DFT results

Formula & Symmetry & Case & Functional & Remark & Result \\
\hline
monoclinic HfO2 & P21/c & Si on Hf's site, net spin 1 μB at charge +1 and 0 μB at charge 0 & HISS & the host also self-traps holes; such barriers missed their lab check, and real ones can be far lower & classical barrier for hole capture at charge state 0 (configuration-coordinate diagram) 0.01 eV; Marcus activation energy for hole capture by the defect in charge state 0 0.03 eV \\
wurtzite AlN with 16.7% B on the cation sublattice & - & (0001) film at -1% biaxial strain, one quasi-random Al40B8N48 cell, uniform polarization reversal through the layered hexagonal structure & HSE06 on r²SCAN+rVV10 geometries & not checked against measurements & polarization reversal barrier 398.2 meV per formula unit \\
uncovered (110) face of molybdenum & - & Si atom (bonded to 4 F) of intact adsorbed SiF4, coverage 0.89 per nm² & PBEsol ΔSCF on r²SCAN+rVV10 geometries & its lab check passed, but had no case like this; at best metastable, as a reacted form is lower & Si 2p3/2 binding energy (referenced to the Fermi level, calibrated to one measured line) 102.27 eV \\
gas-phase dissociative electron attachment e⁻ + PO(OMe) → PO + OCH3⁻ & - & - & PBE0-D3(BJ)//ωB97X-D3(BJ) & not checked against measurements & thermodynamic energy threshold E_thr at 0 K 2.77 eV \\
TaB & Cmcm & r2SCAN structure, axes c < a < b & DFT (PBEsol) & - & ρ₀λ product along a (constant mean free path approximation) 18.7 ×10⁻¹⁶ Ω m²; ρ₀λ product along b (constant mean free path approximation) 12.8 ×10⁻¹⁶ Ω m²; ρλ along the c axis at constant λ 12.7 ×10⁻¹⁶ Ω m²; ρλ product (constant mean free path, from the direction-averaged conductivity) 14.3 ×10⁻¹⁶ Ω m² \\
substitutional nitrogen impurity (N_O) in amorphous In-Ga-Zn-O of composition In:Ga:Zn = 5:1:6 & - & mean over sites & HSE06 (relaxed in HSE06) & a learned potential made the glass; not checked against measurements, and a related check on crystals missed; the RPA puts such levels lower in energy & trap depth E_c − E_t (+1/-1) 0.52 eV \\
amorphous Al₂O₃ surface bearing 7.2 OH groups per nm² & - & reaction [C2H5O]* + Mo(NtBu)2(NMe2)2 → NMe2* + [C2H5O]Mo(NtBu)2(NMe2) (Mo(NtBu)2(NMe2)2 = bis(tert-butylimido)bis(dimethylamido)molybdenum) at a full inhibitor layer of ethanol (bound by EtOH + OH* → C2H5O* + H2O; 5.4 per nm²), less one molecule per cell,, 1.11 nm² cell & HSE06-D3(BJ)//r²SCAN+rVV10 & not checked against measurements; crowded by its periodic images; from a constrained structure, not a true saddle; one patch of a glass that a learned potential made; the constraint may raise the top; the slab has a lower form & barrier height measured from the adsorbed state 2.02 eV \\
the gas-phase reaction Hf(NMe2)(OH)3 → Hf(OH)3 + NMe2 & - & - & r²SCAN-D4//PBE0-D3(BJ) & not checked against measurements & bond dissociation enthalpy, ΔH_298 351.4 kJ/mol \\